Computed values

Task: estimate the GFN1-xTB (tight binding) result for GeSi5C5Sn in P3m1.
Answer: electronic density of states near the Fermi level (within about 0.4 eV) 0.075 states/eV per atom

Q: What does PBEsol give for Zn substituting for Co (next to 8 Co and 4 Mn) in MnCo6Pt in P4/mmm (8.33% Zn)?
A: The electronic density of states near the Fermi level (within about 0.4 eV) is 1.342 states/eV per atom, the spin polarization around the Fermi energy is -27.21 %, the net spin magnetisation per cell is 22.23 μ_B and the largest single-site spin moment (m_max) is 2.630 μ_B.

Task: estimate the PBEsol result for a neutral Ir-on-W antisite in orthorhombic WIrO4 in Cmmm (24-atom host supercell).
Answer: electronic density of states near the Fermi level (within about 0.4 eV) 0.339 states/eV per atom

Task: estimate the optB88-vdW result for Nb2W2SSe7 in Pm.
Answer: electronic density of states near the Fermi level (within about 0.4 eV) 0.398 states/eV per atom